## ordered LaIr₂In₀.₅Ga₁.₅ (P4̄m2), lead-for-indium substitution (Pb(In)), 1 in 4
DFT (PBEsol) results
density of states within about 0.4 eV of the Fermi energy: 0.496 states/eV per atom